Simulation summary

Compound  Case  Functional  Remark  Mean polar displacement of Nb along a [Å]  Mean polar displacement of Nb along b [Å]  Mean polar displacement of Nb along c [Å]
perovskite polymorph of KNbO3  P1 phase, (110) film, biaxial strain of +2%, a ≤ b in pseudocubic notation  GGA-PBEsol  not checked against measurements; functionals give different space groups; one mode may be slightly unstable  0.099  0.113  0.157